First-principles data

With VASP (HSE06 single points, Freysoldt), we obtain for VO3 (threefold site) adjacent to Mg in HfO2 with Δμ(O) = −4.5 eV a depth of the first electron of 1.29 eV, an optical depth of the first electron of 2.45 eV, a correlation energy U of 0.719 eV and a binding energy of 1.87 eV.